Computed values

[rev-vdW-DF2] substitutional Ge at the Ni site 1.6 Å below the Ni/Si-terminated NiSi(010) surface, lattice constants ordered b < a < c, germanium displaced from the site upon relaxation (remark: metastable, as a structure with a displaced host atom lies lower): height of Ge relative to the top atomic plane of the clean surface = -0.80 Å, Ge displacement from the ideal lattice site = 0.87 Å, d_min(Ge–Si) = 2.41 Å, d_min(Ge–Ni) = 2.44 Å, Bader effective charge of Ge = -0.11 e, maximal displacement magnitude among host atoms = 0.99 Å